Simulation summary

DFT (PBEsol) run on ScMgNaI6 (space group P312) finished: mean atomic volume = 36.1 Å³/atom
EAM (force field) run on Pt3Pd2Cu (space group P-3m1), at 9 GPa finished: mean atomic volume = 13.7 Å³/atom
DFT (PBEsol) run on Al2Pt2LaMg (space group P-3m1) finished: mean atomic volume = 19.3 Å³/atom
SCAN run on Al2NP (space group R3m), at 4 GPa finished: mean atomic volume = 14.5 Å³/atom
PET-OMat-S (machine-learned potential) run on VNbTi2Si4 (space group Pmmm), -4.5% isotropic strain within the (010) plane finished: mean atomic volume = 13.9 Å³/atom
r²SCAN+SOC run on Ga2IrZr5 (space group I4/mmm) finished: mean atomic volume = 19.2 Å³/atom
DFT (PBEsol) run on PbSnSTe (space group I-4m2) finished: mean atomic volume = 28.6 Å³/atom
DFT (PBEsol) run on TaBiBa2O6 (space group C2/m), -0.75% [001] uniaxial strain finished: mean atomic volume = 15.5 Å³/atom